Calculated properties

With r²SCAN with hybrid band edges, we obtain for La<sub>2</sub>O<sub>3</sub> in contact with GaN (0001) (remark: a learned potential made the glass; this method failed its lab check) a valence-band offset ΔE<sub>v</sub> (barrier for holes) of 0.28 eV and a CBM of La<sub>2</sub>O<sub>3</sub> above the VBM of GaN of 4.86 eV. In the lab, the interface of GaN with La2O3 shows a valence band offset of 1.9 eV (GaN's edge is the higher, MBE film, XPS).

With r²SCAN+rVV10 with HSE06 band edges, we obtain for Im-3m Ra(110) on I-43d Bi4Ge3O12(110) (remark: this method failed a lab check: a barrier's change between two metals on one substrate) a Φ<sub>Bp</sub> of 3.69 eV.